Calculated properties

We ran r²SCAN-D4/SMD//B3LYP-D4 on the aqueous cleavage of the Ge-O bond of Ge(OH)3-OSi(OH)3 (a cluster model of SiGe's oxide) by HF with H3O⁺ (3 further explicit waters, etchant at 1 mol/L, its parts already together, associative path) (remark: this method missed its lab check; the change with temperature is unreliable) and found that its log10(k_Eyring/s⁻¹) per bond at 80 °C with 1 mol/L pre-associated etchant is 7.4.
We ran ωB97M-V/C-PCM//B3LYP-D4 on the aqueous cleavage of the B-O bond of B(OH)2-OSi(OH)3 (a cluster model of borosilicate glass) by water (helped by H2PO4⁻) (3 further explicit waters, etchant at 1 mol/L, associative path) (remark: this method missed its lab check; the change with temperature is unreliable) and found that its base-10 logarithm of the per-bond Eyring rate in s⁻¹ at 80 °C and an etchant concentration of 1 mol L⁻¹ is 7.2 and its base-10 logarithm of the per-bond Eyring rate in s⁻¹ at 160 °C and an etchant concentration of 1 mol L⁻¹ is 6.2.
We ran ωB97M-V/C-PCM//B3LYP-D4 on the aqueous cleavage of the B-N bond of B(OH)2-NHBH2 (a cluster model of boron nitride) by HF2⁻ (3 further explicit waters, etchant at 1 mol/L, associative path) (remark: this method missed its lab check; the change with temperature is unreliable) and found that its base-10 logarithm of the per-bond Eyring rate in s⁻¹ at 80 °C and an etchant concentration of 1 mol L⁻¹ is 1.3.
We ran ωB97M-V/C-PCM//B3LYP-D4 on the aqueous oxidation of the Si-Si bond of SiH2(OH)-Si(SiH3)2GeH3 (a cluster model of SiGe) by peracetic acid (3 further explicit waters, etchant at 1 mol/L, multistep oxidation) (remark: this method missed its lab check; the change with temperature is unreliable) and found that its base-10 logarithm of the per-bond Eyring rate in s⁻¹ at 80 °C and an etchant concentration of 1 mol L⁻¹ is -3.6.
We ran r²SCAN-D4/SMD//B3LYP-D4 on the aqueous cleavage of the Si-O bond of Si(OSi(OH)3)2(OH)-OSi(OH)3 (a cluster model of SiO2) by OH⁻ (3 further explicit waters, etchant at 1 mol/L, associative path) (remark: this method missed its lab check; the change with temperature is unreliable) and found that its base-10 logarithm of the per-bond Eyring rate in s⁻¹ at 80 °C and an etchant concentration of 1 mol L⁻¹ is 2.3.
We ran LC-ωPBE-D3(BJ)/SMD//B3LYP-D4 on the aqueous cleavage of the Si-C bond of Si(OH)3-CH=CH2 (a cluster model of a low-k film, as made or after a plasma) by HF2⁻ (3 further explicit waters, etchant at 1 mol/L, associative path) (remark: this method missed its lab check; the change with temperature is unreliable) and found that its base-10 logarithm of the per-bond Eyring rate in s⁻¹ at 80 °C and an etchant concentration of 1 mol L⁻¹ is -7.9.
We ran ωB97M-V/C-PCM//B3LYP-D4 on the aqueous-phase oxidation of SiH2(OH)-Si(SiH3)3 (a model cluster for silicon) by HO2⁻ at the Si-Si bond (3 further explicit waters, etchant at 1 mol/L, multistep oxidation) (remark: this method missed its lab check; the change with temperature is unreliable) and found that its base-10 logarithm of the per-bond Eyring rate in s⁻¹ at 80 °C and an etchant concentration of 1 mol L⁻¹ is 8.2.
When the aqueous oxidation of the Si-Si bond of Si(OSiH3)3-SiH3 (a cluster model of silicon under its native oxide) by peracetic acid (3 further explicit waters, etchant at 1 mol/L, multistep oxidation) is calculated with ωB97M-V/C-PCM//B3LYP-D4 (remark: this method missed its lab check; the change with temperature is unreliable), the base-10 logarithm of the per-bond Eyring rate in s⁻¹ at 80 °C and an etchant concentration of 1 mol L⁻¹ is -3.3.
We ran ωB97M-V/C-PCM//B3LYP-D4 on aqueous Ge–H oxidation of germanium, modeled as a GeH2(GeH3)-H cluster, with H2O2 as the oxidant (3 further explicit waters, etchant at 1 mol/L, one-step oxidation) (remark: this method missed its lab check; the change with temperature is unreliable; B3LYP-D4 and ωB97M-V disagree, so the saddle may be misplaced; probably too high, as this functional overestimates saddles with a long O-O bond; ωB97M-V's barriers for Ge and SiGe are far above those from measured etch rates) and found that its base-10 logarithm of the per-bond Eyring rate in s⁻¹ at 80 °C and an etchant concentration of 1 mol L⁻¹ is -15.2.
When the aqueous cleavage of the In-O bond of In(OH)2(H2O)-OSn(OH)3 (a cluster model of an oxide of In, Ga, Zn or Sn, such as IGZO or ITO) by acid hydrolysis with H3O⁺ (3 further explicit waters, etchant at 1 mol/L, hydrolysis) is calculated with r²SCAN-D4/SMD//B3LYP-D4 (remark: this method missed its lab check; the change with temperature is unreliable; the metal has fewer neighbors than in many solids, so may react far more easily than its film; the metal may hold too few waters; ωB97M-V's barriers on metals are below measured ones; forms with a further bridge, which can be much lower, were left out), the base-10 logarithm of the per-bond Eyring rate in s⁻¹ at 80 °C and an etchant concentration of 1 mol L⁻¹ is 5.7 and the base-10 logarithm of the per-bond Eyring rate in s⁻¹ at 160 °C and an etchant concentration of 1 mol L⁻¹ is 6.7.
When the oxidation of the Ge-Si bond in the SiGe cluster model GeH2(SiH3)-SiH3 by aqueous peracetic acid (3 further explicit waters, etchant at 1 mol/L, one-step oxidation) is calculated with r²SCAN-D4/SMD//B3LYP-D4 (remark: this method missed its lab check; the change with temperature is unreliable; ωB97M-V's barriers for Ge and SiGe are far above those from measured etch rates), the base-10 logarithm of the per-bond Eyring rate in s⁻¹ at 80 °C and an etchant concentration of 1 mol L⁻¹ is 0.8.
We ran PBE0-D3(BJ)/SMD//B3LYP-D4 on the aqueous cleavage of the Zn-O bond of Zn(OH)(H2O)2-OIn(OH)2(H2O) (a cluster model of an oxide of In, Ga, Zn or Sn, such as IGZO or ITO) by oxalic acid (3 further explicit waters, etchant at 1 mol/L, a path on which the metal first binds the new group) (remark: this method missed its lab check; the change with temperature is unreliable; rough, as its top isn't a saddle; the metal has fewer neighbors than in many solids, so may react far more easily than its film; the metal may hold too few waters; ωB97M-V's barriers on metals are below measured ones; forms with a further bridge, which can be much lower, were left out) and found that its base-10 logarithm of the per-bond Eyring rate in s⁻¹ at 80 °C and an etchant concentration of 1 mol L⁻¹ is 7.3.
When Mo-O bond breaking by HF(aq) in MoO3 modeled as a MoO2(OH)-OMoO2OH cluster (3 further explicit waters, etchant at 1 mol/L, a path on which the metal first binds the new group) is calculated with ωB97M-V/C-PCM//B3LYP-D4 (remark: this method missed its lab check; the change with temperature is unreliable; the metal has fewer neighbors than in many solids, so may react far more easily than its film; the metal may hold too few waters; ωB97M-V's barriers on metals are below measured ones; forms with a further bridge, which can be much lower, were left out), the base-10 logarithm of the per-bond Eyring rate in s⁻¹ at 80 °C and an etchant concentration of 1 mol L⁻¹ is 0.6.
When the Si–N bond-breaking reaction of Si(NHSiH3)2F-NHSiH3 (a cluster representing silicon nitride) with HF and acetic acid in water (3 further explicit waters, etchant at 1 mol/L, its parts already together, associative path) is calculated with ωB97M-V/C-PCM//B3LYP-D4 (remark: this method missed its lab check; the change with temperature is unreliable; ωB97M-V's Si-N barriers are far below those from measured etch rates), the log10(k_Eyring/s⁻¹) per bond at 80 °C with 1 mol/L pre-associated etchant is 2.5.
When In-As bond breaking by HCl(aq) in InAs modeled as an In(OH)2(H2O)-AsH2 cluster (3 further explicit waters, etchant at 1 mol/L, its parts already together, a path on which the metal first binds the new group) is calculated with DLPNO-CCSD(T)/CBS//B3LYP-D4 plus ωB97M-V/SMD solvation (remark: this method missed its lab check; the change with temperature is unreliable; the metal has fewer neighbors than in many solids, so may react far more easily than its film; the metal may hold too few waters; ωB97M-V's barriers on metals are below measured ones), the log10(k_Eyring/s⁻¹) per bond at 80 °C with 1 mol/L pre-associated etchant is -3.3.
We ran DLPNO-CCSD(T)/CBS//B3LYP-D4 plus ωB97M-V/SMD solvation on the Si–C cleavage reaction of SiF3-CH(SiH3)2 (a cluster modeling SiC or SiCO) with HF in water (3 further explicit waters, etchant at 1 mol/L, associative path) (remark: this method missed its lab check; the change with temperature is unreliable) and found that its base-10 logarithm of the per-bond Eyring rate in s⁻¹ at 80 °C and an etchant concentration of 1 mol L⁻¹ is -12.6.
When aqueous-phase oxidation by H2O2 of the Si-H bond in silicon modeled as a Si(SiH3)F2-H cluster (3 further explicit waters, etchant at 1 mol/L, multistep oxidation) is calculated with PBE0-D3(BJ)/SMD//B3LYP-D4 (remark: this method missed its lab check; the change with temperature is unreliable), the base-10 logarithm of the per-bond Eyring rate in s⁻¹ at 80 °C and an etchant concentration of 1 mol L⁻¹ is 0.3.
When Si–Si bond scission by OH⁻ in water for the silicon model cluster SiH2(SiH3)–SiH3 (3 further explicit waters, etchant at 1 mol/L, associative path) is calculated with PBE0-D3(BJ)/SMD//B3LYP-D4 (remark: this method missed its lab check; the change with temperature is unreliable), the base-10 logarithm of the per-bond Eyring rate in s⁻¹ at 80 °C and an etchant concentration of 1 mol L⁻¹ is 2.8.
When the aqueous Hf(OH)3-OHf(OH)3 + F⁻ reaction (Hf–O cleavage, HfO2 cluster model) (3 further explicit waters, etchant at 1 mol/L, a path on which the metal first binds the new group) is calculated with ωB97M-V/C-PCM//B3LYP-D4 (remark: this method missed its lab check; the change with temperature is unreliable; the metal has fewer neighbors than in many solids, so may react far more easily than its film; the metal may hold too few waters; ωB97M-V's barriers on metals are below measured ones; forms with a further bridge, which can be much lower, were left out), the base-10 logarithm of the per-bond Eyring rate in s⁻¹ at 80 °C and an etchant concentration of 1 mol L⁻¹ is 2.2.
We ran r²SCAN-D4/SMD//B3LYP-D4 on Ta-O bond breaking by NH3(aq) in Ta2O5 modeled as a TaO(OH)2-OTaO(OH)2 cluster (3 further explicit waters, etchant at 1 mol/L, a path on which the metal first binds the new group) (remark: this method missed its lab check; the change with temperature is unreliable; the metal has fewer neighbors than in many solids, so may react far more easily than its film; the metal may hold too few waters; ωB97M-V's barriers on metals are below measured ones; forms with a further bridge, which can be much lower, were left out) and found that its base-10 logarithm of the per-bond Eyring rate in s⁻¹ at 80 °C and an etchant concentration of 1 mol L⁻¹ is 2.6.
When the aqueous Si(CH2SiH3)(OH)2-NHSiH3 + F⁻ reaction (Si–N cleavage, SiCN cluster model) (3 further explicit waters, etchant at 1 mol/L, associative path) is calculated with ωB97M-V/C-PCM//B3LYP-D4 (remark: this method missed its lab check; the change with temperature is unreliable; ωB97M-V's Si-N barriers are far below those from measured etch rates), the base-10 logarithm of the per-bond Eyring rate in s⁻¹ at 80 °C and an etchant concentration of 1 mol L⁻¹ is -0.3.
When the aqueous SiF3-OSi(OH)3 + F⁻ reaction (Si–O cleavage, SiO2 cluster model) (3 further explicit waters, etchant at 1 mol/L, associative path) is calculated with PBE0-D3(BJ)/SMD//B3LYP-D4 (remark: this method missed its lab check; the change with temperature is unreliable), the base-10 logarithm of the per-bond Eyring rate in s⁻¹ at 80 °C and an etchant concentration of 1 mol L⁻¹ is 6.2.
We ran ωB97M-V/C-PCM//B3LYP-D4 on H3PO4-assisted hydrolysis of the Si–O bond in the silicon oxynitride cluster model Si(NH2)2(OH)-OSiH3 in aqueous solution (3 further explicit waters, etchant at 1 mol/L, associative path) (remark: this method missed its lab check; the change with temperature is unreliable; probably overstates the barrier, as another protonated group would leave first) and found that its base-10 logarithm of the per-bond Eyring rate in s⁻¹ at 80 °C and an etchant concentration of 1 mol L⁻¹ is 4.4 and its base-10 logarithm of the per-bond Eyring rate in s⁻¹ at 160 °C and an etchant concentration of 1 mol L⁻¹ is 5.7.
We ran ωB97M-V/C-PCM//B3LYP-D4 on the aqueous oxidation of the Si-Ge bond of SiH2(GeH3)-GeH3 (a cluster model of SiGe) by H2O2 with HF (3 further explicit waters, etchant at 1 mol/L, its parts already together, one-step oxidation) (remark: this method missed its lab check; the change with temperature is unreliable; ωB97M-V's barriers for Ge and SiGe are far above those from measured etch rates) and found that its log10(k_Eyring/s⁻¹) per bond at 80 °C with 1 mol/L pre-associated etchant is -9.3.